With r2SCANh, we obtain for MgHgO2 (space group R-3m) a computed smallest direct band-gap energy Eg,dir of 3.60 eV, a mass per unit volume of 8.06 g cm⁻³ and an energy above the lowest-energy combination of other phases of 8 meV/atom.
Calculations on TiCuBi₂O₆ (space group No. 14) with r2SCAN+U yield a formation energy per atom of -1.80 eV per atom.
With r2SCAN, we obtain for Tc₂BaGe₂ (space group No. 139) a mass per unit volume of 7.23 g cm⁻³, an energy above the lowest-energy combination of other phases of 117 meV/atom, a cohesive energy Ec of 4.72 eV per atom and an electronic density of states at the Fermi level N(EF) of 0.51 per eV per atom.
Calculations on BaH₃BO₄ (space group No. 173) with r2SCAN+rVV10 yield a net magnetic moment μ of 0.00 Bohr magnetons per atom.